Simulation summary

## hydroxylated anatase TiO2(001), with 4.7 terminal OH per nm², C atom (bonded to 3 H and In; one of 3 alike) of intact adsorbed InMe3, coverage 0.78 per nm²
PBEsol ΔSCF on r2SCAN+rVV10 geometries results
remark: not checked against measurements; the real surface's full reconstruction is left out
core-level C 1s binding-energy shift (relative to C bonded to 3 H and In in gaseous InMe3): -0.85 eV

## bare TiN(100) surface, C atom (in C4H10O3P; bonded to 2 H, C and P) of reacted BuPO3H2 (split into C4H10O3P (on Ti) and H (on Ti)), surface coverage 0.56 nm⁻²
PBEsol ΔSCF on r2SCAN+rVV10 geometries results
remark: not checked against measurements; other products may be lower; the hole is probably overscreened in this small cell; a charge-transfer final state, so the main line may lie higher
core-level C 1s binding-energy shift (relative to C bonded to 2 H, C and P in gaseous BuPO3H2, after adding the adsorbate-free surface's work function): -2.15 eV

## bare m-HfO2(-111) surface, C atom (in C11H10Co2O5; bonded to 2 C and 2 Co) of the adsorbed product of the step CCTBA → CO* + C11H10Co2O5* (CCTBA dissociates at its Co-C bond), surface coverage 0.76 nm⁻²
r2SCAN ΔSCF on r2SCAN+rVV10 geometries results
remark: not checked against measurements; the product may have lower forms
core-level C 1s binding-energy shift (relative to C bonded to 2 C and 2 Co in gaseous CCTBA): -0.66 eV
initial-state part of the C 1s shift (relative to C bonded to 2 C and 2 Co in gaseous CCTBA): 0.31 eV
final-state (screening) part of the C 1s shift (relative to C bonded to 2 C and 2 Co in gaseous CCTBA): -0.97 eV

## Si0.5Ge0.5(100) slab with one Si-bound OH and one Ge-bound H per dimer, alternating between the two sides of the row, C atom (in C11H24N3Zr; bonded to 3 H and N; one of 6 alike) of reacted ZrCp(NMe2)3 (turned into C11H24N3Zr (with H from the slab, on O)), surface coverage 0.82 nm⁻²
PBEsol ΔSCF on r2SCAN+rVV10 geometries results
remark: not checked against measurements; one random arrangement of the alloy; other products may be lower
core-level C 1s binding-energy shift (relative to C bonded to 3 H and N in gaseous ZrCp(NMe2)3): -0.69 eV

## hydroxylated monoclinic ZrO2(-111) surface (4.5 bridging OH/nm²), C atom (in C2H6NZr; bonded to 3 H and N; one of 2 alike) of the adsorbed product of the step O-H* + (O)2Zr(NMe2)2* → (O)3Zr(NMe2)* + HNMe2 (earlier: Zr(NMe2)4 binds at O-H and loses NMe2 as HNMe2, then the grafted group loses NMe2 as HNMe2 to another O-H), surface coverage 0.75 nm⁻²
PBEsol ΔSCF on r2SCAN+rVV10 geometries results
remark: not checked against measurements; the product may have lower forms
core-level C 1s binding-energy shift (relative to C bonded to 3 H and N in gaseous Zr(NMe2)4, a mean over 8 such atoms): -0.84 eV

## p(2×2) asymmetric-dimer reconstruction of clean Si(100), C atom (in C12H29N3Ta; bonded to N and 3 C) of reacted Ta(NtBu)(NEt2)3 (split into C12H29N3Ta (on Si) and C4H10N (on Si)), surface coverage 0.42 nm⁻²
PBEsol ΔSCF on r2SCAN+rVV10 geometries results
remark: not checked against measurements; other products may be lower
core-level C 1s binding-energy shift (relative to C bonded to N and 3 C in gaseous Ta(NtBu)(NEt2)3): 0.36 eV

## Ir(111) with a quarter monolayer of O adsorbed at fcc hollows in a (2×2) pattern, C atom (bonded to O and 3 C) of intact adsorbed tBuOH, surface coverage 0.98 nm⁻²
RPBE ΔSCF on r2SCAN+rVV10 geometries results
remark: not checked against measurements
core-level C 1s binding-energy shift (relative to C bonded to O and 3 C in gaseous tBuOH, after adding the adsorbate-free surface's work function): -0.36 eV

## bare Cu2O(111), C atom (in C4H10Al; bonded to 3 H and C, and to Cu of the surface; one of 2 alike) of reacted AlEt3 (split into C4H10Al (on Cu and O) and C2H5O (with O from the slab, with no bond to the surface)), coverage 0.81 per nm²
HSE06 ΔSCF on r2SCAN+rVV10 geometries results
remark: not checked against measurements; another termination may be more stable; the surface is metastable, as it has a lower form; other products may be lower
core-level C 1s binding-energy shift (relative to C bonded to 3 H and C in gaseous AlEt3): 0.16 eV